When a surface Pt atom (bonded to 9 Pt, and to Cl of the adsorbate; level with the adsorbate-free surface's top heavy atom; one of 3 alike) beside the adsorbed product of the step SiCl4 → SiCl3* + Cl* on bare (111)-oriented platinum surface (coverage 0.94 per nm²) is calculated with RPBE ΔSCF on r2SCAN+rVV10 geometries (remark: its lab check passed, but had no case like this; the program warned about the relaxation's electronic state; the product may have lower forms), the Pt 4f7/2 core-level binding energy relative to EF (calibrated against one experimental peak) is 70.92 eV and the Pt 4f7/2 CLS relative to the substrate component is -0.14 eV. We ran LAK on r2SCAN geometries on an O atom (bonded to 1 In, 1 Ga and 1 Zn at 1.88 to 2.08 Å) in amorphous In-Ga-Zn oxide (In:Ga:Zn = 1:3:2) (defect-free, quenched sample 8) (remark: such values missed their lab check; a learned potential made the glass) and found that its ¹⁷O C_Q is 2.78 MHz. When Al(CH₃)₂* dissociation to Al(CH₃)* and CH₃* on Al–Co-terminated CoAl(110) with an adlayer of 14.3 Al atoms nm⁻² (0.91 nm² cell) is calculated with harmonic transition-state theory on rev-vdW-DF2 (remark: this method missed its lab check on clean surfaces' barriers; an adsorbed state may be short-lived; no saddle, as the path falls straight to the products), the log10 kf(200 °C) in s⁻¹ is 12.4, the log10 kf(300 °C) in s⁻¹ is 12.4 and the log10 kf(400 °C) in s⁻¹ is 12.3. When a Zn_Si center in 3C-SiC (space group F-43m, #216) (3C polytype, charge 0, spin 1, about C3v symmetry, nucleus: Zn with 4 C at 1.96 to 2.09 Å, part of the defect, 2.08 Å from the atom with the most spin) is calculated with HSE06 hybrid DFT (remark: the isotropic part lacks core polarization), the isotropic hyperfine coupling constant of ⁶⁷Zn is -45.7 MHz and the b(⁶⁷Zn) (hyperfine convention A∥ = a + 2b) is -6.06 MHz. We ran RPBE on rescaled r2SCAN geometries on the Mn_Mo + H_i defect complex in cubic Mo (space group Im-3m, #229) (108-site supercell) (remark: not checked against measurements; the functionals find different magnetic states; only an order of magnitude, with no vibrational entropy) and found that its log10 of the equilibrium association constant K = [XY]/([X][Y]) in dilute solution at 100 °C (pair and free-solute concentrations per host atom) is 4.2 and its log10 of the equilibrium association constant K = [XY]/([X][Y]) in dilute solution at 400 °C (pair and free-solute concentrations per host atom) is 2.6. We ran HSE06 hybrid DFT on H interstitial near the o-Hf₀.₅Zr₀.₅O₂(100)/a-Al₂O₃ interface (6.5 Å into the orthorhombic Hf0.5Zr0.5O2 from interface 1, bonded to 1 O at charge +1, bonded to 1 Hf + 1 Zr at charge -1, Fermi level at the VBM of orthorhombic Hf0.5Zr0.5O2, against H2 molecules) (remark: one site in one model; the H stays a proton, with its electrons on the stack's own atoms; not checked against measurements) and found that its formation energy of the defect with charge q = 0 is 2.54 eV. When Mn/Cu(110) (single adatom, 1.5% biaxial compression) is calculated with transition-state theory on r2SCAN+rVV10 (remark: not checked against measurements; only a scale, as the barrier is under 3 kT), the surface-diffusion hop rate per path, lowest-barrier direction, 400 °C is 1.5e+11 s⁻¹. We ran DFT (PBEsol) on a single Mo adatom on Au(111) under 3% of biaxial compression (remark: the same calculation in r2SCAN+rVV10 missed its lab check on metal adatoms; the adatom is metastable, as it's lower once it enters or rearranges the surface) and found that its adsorption energy referenced to the isolated gas-phase atom (negative if bound) is -2.852 eV. We ran r2SCAN+rVV10 on a C atom (in C2H5; bonded to 3 H and C) of reacted AlEt3 (split into C4H10Al (on Al and N) and C2H5 (on Al)) on clean AlN(10-10) slab (coverage 1.08 per nm²) (remark: other products may be lower) and found that its shortest C-H bond distance is 1.10 Å, its d_max(C–H) is 1.11 Å, its C-C bond distance is 1.54 Å and its Δz above the uppermost heavy atom of the adsorbate-free surface is 2.2 Å. When the band of the torsion of CH3 bonded to N (4 modes per cell) at the reacting site after the step Hf(NMe2)4 → Hf(NMe2)3* + NMe2* on Ir(111) with no preadsorbed species (1.0 nm² cell) is calculated with rev-vdW-DF2 (remark: such values missed their lab check in r2SCAN+rVV10; the product may have lower forms), the harmonic band position averaged over modes with intensities as weights is 306 cm⁻¹. We ran RPBE on r2SCAN geometries on In migration by the vacancy mechanism in Ni2Al3 (space group P-3m1) (starting from In on Ni's site and a vacancy of Ni, whose lowest pair has In moved to Al's site) (remark: not checked against measurements; an upper bound; activation energies built on it missed their lab check) and found that its migration barrier within the (001) plane is 2.30 eV, its Em (3D), upper bound is 2.66 eV and its highest transition-state energy among the impurity hops, referenced to the ground-state impurity–vacancy complex is 1.65 eV. When the etch step ClF3(g) → Cl (on 3 Ta) + 3 F (each on 3 Ta) (ClF3 breaking its Cl-F bond) on clean θ-phase TaN(0001) surface with tantalum termination (0.89 nm² cell) is calculated with r2SCAN+rVV10 (remark: not checked against measurements; no saddle was found; the surface is metastable, as it has a lower form), the ETS − EIS is 0.00 eV. We ran rev-vdW-DF2 on SiBr2I2 adsorbed on Si-terminated Mo5Si3(110) and found that its shortest bond from adsorbate Si to surface Si is 2.58 Å, its minimum bond length from adsorbed-species iodine to surface molybdenum is 2.81 Å, its Br–Si bond length in the adsorbate is 2.31 Å and its Si–I bond length in the adsorbate is 2.80 Å. When gaseous PdBr2 (name: palladium dibromide) is calculated with G0W0@ωB97X-D3(BJ)//ωB97X-D3(BJ) (remark: not checked against measurements), the binding energy of occupied level 1, counted from the highest, with levels of like energy grouped is 9.7 eV, the binding energy of occupied level 2, counted from the highest, with levels of like energy grouped is 10.1 eV, the binding energy of occupied level 3, counted from the highest, with levels of like energy grouped is 10.3 eV, the binding energy of occupied level 4, counted from the highest, with levels of like energy grouped is 10.4 eV, the binding energy of occupied level 5, counted from the highest, with levels of like energy grouped is 12.1 eV and the binding energy of occupied level 6, counted from the highest, with levels of like energy grouped is 12.7 eV. When the solution-phase process NH₂OH + [SiH₂(OH)(BH₃)]⁻ → SiH₂(OH)(ONH₂) + [BH₄]⁻ (solvent: water) (undissociated molecules at 1 mol/L in pure water, no explicit solvent) is calculated with PBE0-D3(BJ)/SMD//B3LYP-D4 (remark: checked against only a few measurements; continuum solvation is poor at so high a charge), the ΔG at 25 °C is -75.2 kJ/mol. We ran LAK on r2SCAN geometries on an O atom (bonded to 1 Ga and 3 Zn; to 1 Ga and 2 Zn without the defect; 3.01 Å from the defect) at an O vacancy holding one H (charge -1; as H on metal; the missing O was bonded to 1 Ga and 2 Zn; nearest metals Ga at 1.5 Å, Zn at 1.5 Å, Zn at 1.9 Å, Zn at 3.1 Å and Zn at 3.2 Å) in amorphous gallium zinc oxide with an atomic Ga:Zn ratio of 1:5 (remark: such values missed their lab check; a learned potential made the glass; it may ionize in a larger cell; metals trap two of the electrons, and in HSE06 such forms are almost never as stable as charge +1) and found that its ¹⁷O C_Q is 2.37 MHz. When P_Si–S_O in alpha-quartz SiO₂ (space group P3₂21, #154) (charge 0, spin 1/2, about C1 symmetry, nucleus: Si with 4 O at 1.61 to 1.63 Å, 3.09 Å from the atom with the most spin) is calculated with PBEsol on HSE06 geometries (remark: this charge is never the stable one), the site spin magnetisation (Voronoi-cell integration) is 0.005 electrons. When an unsupported (111) film with a thickness of 1.82 nm, made of cubic Nb (space group Im-3m, #229) (19 atomic layers) is calculated with RPBE on rescaled r2SCAN geometries (remark: not checked against measurements), the formation energy per atom relative to the parent bulk crystal at 0 K is 0.278 eV per atom and the energy relative to bulk, normalised to the nominal surface area (T = 0 K) is 2.19 J/m2. We ran HSE06 hybrid DFT on interstitial H near the interface of pseudomorphic Al0.5Ga0.5N on GaN(0001) (2.4 Å into the Al0.5Ga0.5N from interface 1, the Ga face, (0001), of GaN against Al0.5Ga0.5N, bonded to 1 N at charge +1, bonded to 1 Al + 2 Ga at charge -1) (remark: one site in one model; this method missed its lab check; includes rebonding) and found that its ΔQ between the relaxed geometries of charge states +1 and -1 is 7.1 amu^½ Å. When an extra oxygen atom in an interstitial position near the SiO₂/SiC(11-20) boundary (4H polytype) (1.0 Å into the amorphous SiO2 from interface 2, bonded to 2 Si at charge +2, bonded to 2 Si at charge -2) is calculated with r2SCAN meta-GGA (remark: one site in one model; includes a wider rearrangement of the stack; the defect moves or rebonds away from this site; its depth differs with its charge; the same calculation in HSE06 missed its lab check), the effective correlation energy U_eff at charge state +1 is 0.56 eV. When a single Hf adatom on Ti(0001) is calculated with r2SCAN+rVV10 (remark: this method missed its lab check on barriers), the lowest hopping diffusion barrier is 0.046 eV. When a gain peak (mostly the bend of OH bonded to two Al and Ru) in the infrared difference spectrum (after less before, reacting groups only, field normal to the surface, 20 cm-1 line width) of the step Ru(dmbd)(CO)3 → Ru(dmbd)(CO)2* + CO (dmbd = 2,3-dimethylbutadiene) on hydroxylated α-Al₂O₃(0001) slab bearing 15.3 bridging OH per square nanometer of surface (1.4 nm² cell) is calculated with r2SCAN+rVV10 (remark: such values missed their lab check in r2SCAN+rVV10; the product may have lower forms), the harmonic vibrational wavenumber ν̃ is 1137 cm⁻¹. We ran rev-vdW-DF2 on an ordered monolayer of the phosphonic acid C8H19O3P (R-PO(OH)2 → RPO3H* + H*, R = octyl, H* on a surface anion) on clean rutile GeO₂ (110) surface (3.74 molecules per nm², 2 per cell) (remark: sensitive to the slab's thickness; a proton has passed between the heads, so the equation gives their average form) and found that its N_gauche in the tails is 0 per cell, its avg. no. of bonds to substrate is 1.5 per molecule and its average O–Ge bond length (molecule–surface) is 1.96 Å. We ran HSE06 hybrid DFT on F-decorated O vacancy near the interface of amorphous La₂O₃ on amorphous SiO₂ (1.8 Å into the amorphous La2O3 from interface 1) (remark: one site in one model) and found that its total spin magnetic moment (q = +1) is 0.00 Bohr magnetons, its length of the shortest bond formed by the F atom, with La, charge state +1 is 2.363 Å and its intrinsic atomic orbital charge, F atom, q = +1 is -0.50 e. We ran DFT (PBEsol) on Al substituting for Ni at the coincidence interface of Si-terminated NiSi2(111) with O-terminated α-quartz SiO2(0001) (one solute atom per 0.88 nm², matched at 7:4 surface cells, rotated by 19.1°, SiO2 strained by 2.4% and 2.4%) (remark: not checked against measurements; an idealized interface, with no sites tried inside the SiO2; the partner has distorted) and found that its segregation energy at the most stable site, relative to a substitutional site in bulk NiSi₂ (negative = favorable segregation) is -1.50 eV. When V_Ga close to the interface of Al₂O₃ on the Ga-terminated (001) face of GaAs (0.8 Å into the GaAs from interface 1, the upper cation-terminated (001) face of GaAs against Al2O3, at a site bonded to 2 As + 2 O) is calculated with HISS (remark: one site in one model; a metastable level in HSE06; includes a wider rearrangement of the stack; not converged with the cell's size; the same calculation in HSE06 missed its lab check), the thermodynamic charge transition level ε(+1/0) referenced to the GaAs valence band maximum is 0.49 eV. We ran r2SCAN on HSE06 geometries on an Ag_Si center in β-Si₃N₄ (charge -1, spin 1, about Cs symmetry, nucleus: N with 2 Si at 1.67 to 1.68 Å and 1 Ag at 2.08 Å, 2.08 Å from the atom with the most spin) and found that its site spin magnetisation (Voronoi-cell integration) is 0.367 electrons. When gaseous AlF3(NCMe) (name: (acetonitrile)trifluoroaluminium) is calculated with binary-encounter-Bethe (BEB) theory on Hartree-Fock orbitals with an ωB97M-V threshold (remark: not checked against measurements; its ionization threshold is unsure), the electron-impact ionisation rate coefficient for Maxwellian electrons at kT = 2 eV is 2.8e-17 m³/s, the electron-impact ionisation rate coefficient for Maxwellian electrons at kT = 3 eV is 4.7e-16 m³/s and the electron-impact ionisation rate coefficient for Maxwellian electrons at kT = 5 eV is 5.5e-15 m³/s. We ran r2SCAN meta-GGA on an O atom (bonded to 2 In and 1 Ga; 3.69 Å from the defect) at interstitial H (charge -1; as a hydroxyl; nearest metals Ga at 2.3 Å, Ga at 2.5 Å, Ga at 2.5 Å, Ga at 2.6 Å and In at 3.0 Å) in amorphous indium gallium oxide with an atomic In:Ga ratio of 1:2 (remark: not checked against measurements; a learned potential made the glass; metals trap two of the electrons, and in HSE06 such forms are almost never as stable as charge +1; includes a lasting rearrangement of the glass; without the cell's charged background, about 0.2 eV higher per unit of positive charge; with the core hole its sign may differ) and found that its initial-state oxygen 1s core-electron binding energy minus its mean value in the film without defects is -0.23 eV and its initial-state contribution to the O 1s binding energy shift, referenced to the same atom with no defect present is 0.23 eV. When the protonolysis reaction TiBr₂Cl₂(g) + HCl(g) → TiBrCl₃(g) + HBr(g) is calculated with PW6B95-D3(BJ)//ωB97X-D3(BJ) (remark: the same calculation in ωB97M-V missed its lab check on transition metals' reaction enthalpies), the 298 K reaction enthalpy is 1.4 kJ/mol. We ran harmonic transition-state theory on r2SCAN+rVV10//rev-vdW-DF2 on the reaction Ru(CO)₄* → Ru(CO)₃* + CO* on Al-terminated RuAl(100) whose surface already holds 7.4 CO per nm² (1.07 nm² cell) (remark: the same calculation in rev-vdW-DF2 missed its lab check on clean surfaces' barriers; an adsorbed state may be short-lived; may be too fast, as any rise to the separated fragments isn't counted) and found that its log10 kf(200 °C) in s⁻¹ is 12.1, its log10 kf(300 °C) in s⁻¹ is 12.2 and its log10 kf(400 °C) in s⁻¹ is 12.3. When a bilayer of SnSSe (S-Sn-Se from the bottom) on ZrSe2 in AbC AcB stacking (sites lettered from the bottom, anions in capitals, strained to a common lattice) is calculated with rev-vdW-DF2 with spin-orbit coupling (remark: not checked against measurements; rough, as the gap is nearly or fully closed), the valence band maximum at the Γ point with respect to the top-surface vacuum level is -5.350 eV, the contribution of layer 1 from the bottom to the valence band maximum is 100 %, the contribution of layer 2 from the bottom to the valence band maximum is 0.00 %, the CBM at M vs. vacuum (top surface) is -5.336 eV, the fraction of the CBM state localized on layer 1 from the bottom is 2 % and the fraction of the CBM state localized on layer 2 from the bottom is 98 %.